Simulation summary

compound, system, functional, remark, result
reaction Ru(C6H6)(chd)* + O* → Ru(cyclo[CCHCHCHCHCH])(chd)* + OH* on Ru(10-11), "chd: 1,3-cyclohexadiene", harmonic transition-state theory on RPBE//rev-vdW-DF2, -, "log10 of the forward rate constant in s⁻¹ (200 °C, per site at unit coverages) -0.8; log10 of the forward rate constant in s⁻¹ (300 °C, per site at unit coverages) 1.7; log10 of the forward rate constant in s⁻¹ (400 °C, per site at unit coverages) 3.5"
wurtzite ZnO(10-10) fluorinated to 11.9 F/nm², "W atom (in F6W; bonded to 6 F, and to O of the surface) of reacted WF6 (split into F5W (on O and Zn) and F (on Zn)), coverage 0.75 per nm²", PBEsol ΔSCF on r2SCAN+rVV10 geometries, "not checked against measurements; the surface is metastable, as it has a lower form; other products may be lower; less sure, as electrons probably drifted into a level that the hole pulls down; less sure for a transition metal in a compound", core-level W 4f7/2 binding-energy shift (relative to W bonded to 6 F in gaseous WF6) -2.02 eV